At the PBEsol level, Li2SrCaMg2Si2N6 (C2) shows a mean distance from Ca to its 4 nearest neighbours of 2.483 Å and a mean distance from Sr to its 4 nearest neighbours of 2.624 Å.

At the HSE06 level, BaCaAg2SeTeF2 (Imm2) shows a mean distance from Ca to its 4 nearest neighbours of 2.344 Å.